First-principles data

compound  symmetry  system  method  remark  ZPE-uncorrected E_bind(Br_i–vacancy) with attraction taken as positive [eV]  interstitial Br–vacancy binding energy including zero-point energy (positive = attractive) [eV]
NiSi  Pnma  Br trapped at a vacancy of Si, Br next to 6 Ni and 2 Si  r²SCAN  not checked against measurements; the small cell strains the interstitial, raising its energy  3.99  3.99
nickel silicide Ni2Si  Pnma, No. 62  bromine trapped by the nickel vacancy, ground-state choice among inequivalent Ni sites, 9 Ni and 1 Si around Br, with one Si hopped from its own site into an Ni site  r²SCAN  not checked against measurements; the whole cell distorts with the interstitial, so it may depend much on the cell's size; the small cell strains the interstitial, raising its energy; includes the vacancy's move to another kind of site  2.98  2.98